We ran PBEsol on Ti₃NbO₈ (space group C222) (+1% biaxial strain in the (001) plane) and found that its calculated electronic band gap is 0.0 eV.